compound  symmetry  system  theory  N↑ − N↓ summed over all Ga atoms [electrons]  N↑ − N↓ summed over all In atoms [electrons]  N↑ − N↓ summed over all O atoms [electrons]  N↑ − N↓ summed over all Zn atoms [electrons]
InGaZnO4  P2/m  vacancy of Ga next to a vacancy of O, Ga and Zn ordered in rows, charge 0, spin 1/2, on the O site with 2 Ga and 2 Zn at a mean 1.99 Å, about C1 symmetry  DD-PBE0 on HSE06 geometries  -0.01  0.00  0.99  0.02